Calculated properties

orthorhombic AlSi$_2$C$_2$N in Cmc2$_1$
functional: DFT (r2SCAN)
total magnetic moment per atom: 0.00 Bohr magnetons per atom

cubic TiV$_6$Ga in F4$_1$32
functional: DFT (r2SCAN)
remark: the magnetic order is undecided
total magnetic moment per atom: 0.02 Bohr magnetons per atom

CoSn2O2F3 in P21/c
functional: r2SCAN+U+rVV10
total magnetic moment per atom: 0.00 Bohr magnetons per atom

monoclinic Zn$_2$OS in P2$_1$
functional: r2SCAN+rVV10
total magnetic moment per atom: 0.00 Bohr magnetons per atom

tetragonal Zr$_2$PtSb$_3$ in P$\bar{4}$m2
functional: r2SCAN+rVV10
total magnetic moment per atom: 0.00 Bohr magnetons per atom

Al4Si13O32 in P1
functional: DFT (r2SCAN)
total magnetic moment per atom: 0.00 Bohr magnetons per atom

orthorhombic La$_2$Yb$_2$Te$_5$ in Cmcm
functional: DFT (r2SCAN)
total magnetic moment per atom: 0.00 Bohr magnetons per atom

trigonal CuMgMnPtSe$_4$ in P3m1
functional: r2SCAN+rVV10
total magnetic moment per atom: 0.00 Bohr magnetons per atom

monoclinic Rb$_2$NiSe$_3$ in C2/m
functional: DFT (r2SCAN)
total magnetic moment per atom: 0.00 Bohr magnetons per atom

rhombohedral BiCuInSe$_4$ in R3m
functional: r2SCAN+rVV10
total magnetic moment per atom: 0.00 Bohr magnetons per atom

TiCu3P2 in P21/c
functional: r2SCAN+rVV10
total magnetic moment per atom: 0.00 Bohr magnetons per atom

AlZrMoS5 in R-3m
functional: r2SCAN+rVV10
total magnetic moment per atom: 0.01 Bohr magnetons per atom

monoclinic Ga$_2$ZrO$_3$ in P2$_1$/m
functional: DFT (r2SCAN)
total magnetic moment per atom: 0.00 Bohr magnetons per atom

NaRuO3 in Imma
functional: DFT (r2SCAN)
total magnetic moment per atom: 0.00 Bohr magnetons per atom

hexagonal AgF$_3$ (silver trifluoride) in P6$_1$22
functional: DFT (r2SCAN)
total magnetic moment per atom: 0.00 Bohr magnetons per atom

tetragonal Ag$_2$RhF$_6$ in P4$_2$/mnm
functional: DFT (r2SCAN)
total magnetic moment per atom: 0.11 Bohr magnetons per atom

triclinic YBiSnO$_6$ in P$\bar{1}$
functional: r2SCAN+rVV10
total magnetic moment per atom: 0.00 Bohr magnetons per atom

hexagonal BaIn$_2$Ge$_6$As$_2$ in P6$_3$/mmc
functional: DFT (r2SCAN)
total magnetic moment per atom: 0.00 Bohr magnetons per atom

trigonal Sc$_2$Si$_5$Sb$_3$ in P3m1
functional: r2SCAN+rVV10
total magnetic moment per atom: 0.00 Bohr magnetons per atom

rhombohedral Y$_3$Cu$_4$ in R$\bar{3}$
functional: DFT (r2SCAN)
total magnetic moment per atom: 0.00 Bohr magnetons per atom

orthorhombic ScAlO$_3$ (scandium aluminate) in Cmcm
functional: DFT (r2SCAN)
total magnetic moment per atom: 0.00 Bohr magnetons per atom

In2W2O5 in P21/c
functional: r2SCAN+rVV10
remark: the magnetic order is undecided
total magnetic moment per atom: 0.01 Bohr magnetons per atom

CoTe in C2/m
functional: DFT (r2SCAN)
total magnetic moment per atom: 0.00 Bohr magnetons per atom

trigonal HfSbSiSe$_6$ in P$\bar{3}$1m
functional: r2SCAN+rVV10
total magnetic moment per atom: 0.00 Bohr magnetons per atom

h-FeScO$_3$
functional: r2SCAN+U
total magnetic moment per atom: 0.00 Bohr magnetons per atom

GaNaTe2 in I-42d
functional: hybrid DFT (HSE06)
total magnetic moment per atom: 0.00 Bohr magnetons per atom

tetragonal NiPd$_6$Hg$_5$ in P4/mmm
functional: DFT (r2SCAN)
total magnetic moment per atom: 0.00 Bohr magnetons per atom

Dy2Mn3Co7 in R3m
functional: DFT (r2SCAN)
remark: 4f moments left out
total magnetic moment per atom: 1.86 Bohr magnetons per atom

cubic AgHg$_4$SbSe$_3$ in P$\bar{4}$3m
functional: r2SCAN+rVV10
total magnetic moment per atom: 0.00 Bohr magnetons per atom

orthorhombic InMoO$_4$(O$_2$) in Imm2
functional: r2SCAN+rVV10
total magnetic moment per atom: 0.00 Bohr magnetons per atom

MnP-type ruthenium monophosphide
functional: r2SCAN+rVV10
total magnetic moment per atom: 0.00 Bohr magnetons per atom

tetragonal GeMo$_2$N$_4$ in I$\bar{4}$m2
functional: DFT (r2SCAN)
total magnetic moment per atom: 0.00 Bohr magnetons per atom